First-principles data

GGA-PBE run on CuAu-I Ga0.5Al0.5As (remark: doubtful) finished: static dielectric constant = 14.2
GGA-PBE run on trigonal BeZnO2 (No. 156), +1.5% (0001) biaxial strain finished: lowest optical phonon at the zone centre (negative if imaginary) = 179.0 cm⁻¹, mean electronic relative permittivity = 3.826, long-wavelength refractive index (mean over directions) = 1.956, birefringence (extraordinary less ordinary index) = 0.038
PET-MAD-S 1.6 (machine-learned potential) run on Ni2Ge (P63/mmc), -1% biaxial strain in the (0001) plane finished: energy relative to the unstrained cell = 3.168 meV/atom, mean in-plane stress, positive in tension = -4.452 GPa
HSE06 hybrid DFT run on CdCl2, sheet finished: electron affinity = 3.59 eV